First-principles data

A neutral Mo vacancy in NbMoN [P4/nmm] (24-atom cell) was studied in DFT-r2SCAN, where its largest shift of a host atom equals 0.050 Å.